| Crystal | System | Method | Remark | Result |
|---|---|---|---|---|
| Zn_5/NH-TiN(111) (full NH layer on the next N sites) | lowest-energy isomer identified, without surface reaction | r2SCAN+rVV10 | this method missed its lab check; an idealized termination | energy per atom to break the cluster up completely into isolated adatoms on the surface 0.44 eV; energy to remove one atom from the cluster as an isolated adatom 0.64 eV; formation energy per metal atom (reference: bulk metal) 1.04 eV; average energy per atom needed to remove all atoms of the cluster from the surface to vacuum as free atoms 0.64 eV |
| Al,F-codoped polar orthorhombic Hf0.5Zr0.5O2 (Pca2₁) with Al on 6.25% of cation sites and F on 3.12% of anion sites | 0 GPa, one Hf15Zr15Al2O62F2 quasirandom supercell, spatially uniform +P to −P switching, tetragonal pathway | r2SCAN | not checked against measurements; the tetragonal structure is distorted | energy barrier for polarization reversal 56.6 meV per formula unit; energy of the switched state relative to the initial state, with the dopant sites unchanged 25.9 meV per formula unit; spontaneous polarization Ps (half the switched charge along c) 45.1 μC/cm2 |
| bare Ru(0001) | ordered monolayer of the carboxylic acid C19H38O2 (R-COOH → RCOO* + ½ H2, R = octadecyl), 5.29 molecules per nm², 1 per cell | rev-vdW-DF2 | this kind of calculation missed its lab check; such tilts were far too large | θ_tilt of the chains (vs surface normal) 11 degrees |
| first intermediate of Si-O bond rupture in Si(OSiH3)F2-OSiH3 (cluster representation of SiO2) by F⁻ in water | 6 further explicit waters, etchant at 1 mol/L, associative path; at this point: adduct | ωB97M-V/SMD//B3LYP-D4 | - | WBI(Si–O_leaving) 0.67; partial charge on the central Si from IAO population analysis 1.99 e; charge of the departing O atom in the intrinsic atomic orbital basis -1.01 e |
| reaction AlH2(N(CH3)3)* → AlH2* + N(CH3)3* on D023-ZrAl3(110) | - | non-spin-polarized r2SCAN+rVV10//rev-vdW-DF2 in VASP | the same calculation in rev-vdW-DF2 missed its lab check; these minima needn't be the lowest | ETS − E_min, with min the local minimum just before the transition state 0.778 eV; ETS − E(local minimum just after the TS) 0.431 eV |
| bare Ge(100) in the p(2×2) buckled-dimer reconstruction | W atom (in F4W; bonded to 4 F, and to 3 Ge of the surface) of the adsorbed product of the step WF5* → WF4* + F* (earlier: WF6 dissociates at its bond to F), adsorbed at a surface density of 0.78 × 10¹⁴ per cm² | HSE06 ΔSCF on r2SCAN+rVV10 geometries | its lab check passed, but had no case like this; its calibration, in a metal, may not carry over; the product may have lower forms; less sure, as electrons probably drifted into a level that the hole pulls down; less sure for a transition metal in a compound | EB(W 4f7/2) (adsorbate-free surface E_vac = 0, calibrated to one experimental line) 39.04 eV |
| amorphous Ga-Zn-O with Ga:Zn = 1:1 | Zn atom (bonded to 4 O; 3.87 Å from the defect) at an O vacancy (charge 0; the missing O was bonded to 2 Ga and 1 Zn; nearest metals Ga at 1.5 Å, Ga at 1.7 Å, Zn at 2.5 Å, Ga at 3.5 Å and Ga at 3.8 Å) | LAK on r2SCAN geometries | such values missed their lab check; a learned potential made the glass | ⁶⁷Zn C_Q 26.5 MHz |
| reaction Ni(Me-amd)* → Ni* + Me-amd* on Al-terminated Ni2Al3(10-11) | Me-amd: N,N'-dimethylacetamidinate | rev-vdW-DF2 | - | TS Ni···N distance (bond cleavage) 2.96 Å; magnitude of the TS imaginary frequency with the slab atoms held fixed 40 cm-1; net Bader charge on the adsorbate in the activated complex -2.75 e; ΔZPE‡ (forward) -0.01 eV |
| clean C54 TiSi2(001) surface | C atom (bonded to 3 H and C; one of 2 alike) of intact adsorbed iPrOH, adsorbed at a surface density of 0.64 × 10¹⁴ per cm² | r2SCAN ΔSCF on r2SCAN+rVV10 geometries | not checked against measurements; the thin slab distorts; the surface is metastable, as it has a lower form | initial-state part of the C 1s shift (relative to C bonded to 3 H and C in gaseous iPrOH, a mean over 2 such atoms, after adding the adsorbate-free surface's work function) 1.04 eV |
| pristine (010) facet of Pnma NiSi (smallest lattice constant b) | I atom (bonded to Si) of intact adsorbed SiI4, adsorbed at a surface density of 0.89 × 10¹⁴ per cm² | r2SCAN ΔSCF on r2SCAN+rVV10 geometries | its lab check passed, but had no case like this; the thin slab distorts; the surface is metastable, as it has a lower form; partly dissociated, with a bond stretched by over 18%; at best metastable, as a reacted form is lower; a charge-transfer final state, so the main line may lie higher | I 3d5/2 binding energy (referenced to the Fermi level, calibrated to one measured line) 619.72 eV |
| SiH4 adsorbed on Si-terminated tetragonal WSi2(112) precovered with 16.9 F per nm² | 1.24 nm² cell | rev-vdW-DF2 | the surface itself rearranges; the layer has a lower arrangement that the search missed; may include a further rebuilding of the surface | net charge of the adsorbed species by Bader analysis 0.03 e; change in work function due to adsorption -0.10 eV; highest harmonic vibrational frequency of the adsorbate 2193 cm-1 |
| SiH3(NMe2) adsorbed on fluorinated wurtzite ZnO(0001), with 5.6 bridging F per nm² | adsorbed without dissociation, 0.92/nm² | HSE06-D3//r2SCAN+rVV10 | not checked against measurements; the slab has an unscreened polarization field; a bond of the surface opens | adsorption energy, negative when adsorption is favourable -1.70 eV |